DFT results

- SrCaAu2Al2 [P-3m1]: r²SCAN enthalpy of formation -0.65 eV atom⁻¹
- Cu₃P₂Y [#164]: r²SCAN enthalpy of formation -0.65 eV atom⁻¹